First-principles data

crystal & system & functional & remark & quadrupole coupling C_Q of ⁶⁷Zn [MHz] \\
\hline
amorphous-phase InGaZnO4 & Zn atom (bonded to 5 O; to 4 O without the defect; 2.81 Å from the defect) at an O vacancy holding two H (charge +2; as one H on metal and a hydroxyl; the missing O was bonded to 3 In and 1 Zn; nearest metals In at 2.0 Å, In at 2.3 Å, In at 2.4 Å, Zn at 2.4 Å and Zn at 3.0 Å) & LAK on r²SCAN geometries & such values missed their lab check; a learned potential made the glass & 30.9 \\